Calculated properties

1. wurtzite aluminum nitride (P63mc), aluminum-site lithium adjacent to aluminum-site boron, charge -1, C1 symmetry: HSE06 at r2SCAN's lattice (remark: further local modes may be missing) mean B–N distance (defect B to 2 N neighbours) 1.626 Å, mean Li–N distance (defect Li to 3 N neighbours) 1.953 Å